First-principles data

| Crystal | Symmetry | System | Method | Remark | Result |
|---|---|---|---|---|---|
| ZnIrY | P31m | neutral Y-on-Ir antisite defect (next to 3 Y and 6 Zn), 27-atom cell | HISS | - | DOS near EF (about ±0.4 eV) 0.474 states/eV per atom |
| Co2La2Si | R-3m | neutral La vacancy, 35-atom cell | LDA | - | DOS near EF (about ±0.4 eV) 1.078 states/eV per atom |
| Nb2Se | C2/m | - | r2SCAN+SOC | - | DOS near EF (about ±0.4 eV) 0.563 states/eV per atom |
| MgLaCu | P-62m | - | r2SCAN | - | DOS near EF (about ±0.4 eV) 0.821 states/eV per atom |
| SnCuPd2 | P4/mmm | As atom occupying a Sn lattice site, 1 in 8 | r2SCAN | - | DOS near EF (about ±0.4 eV) 0.479 states/eV per atom |
| Yb4Rh7Ge6 | Im-3m | - | TASK | 4f moments left out | DOS near EF (about ±0.4 eV) 0.344 states/eV per atom; maximum spin magnetic moment on a single atom 0.000 Bohr magnetons |
| Cs2AgPbCl6 | Fm-3m | - | HSE06 | - | DOS near EF (about ±0.4 eV) 0.128 states/eV per atom |
| Mg9In2Sn | P4/mmm | neutral In interstitial, 24-atom cell | PBEsol | - | DOS near EF (about ±0.4 eV) 0.391 states/eV per atom |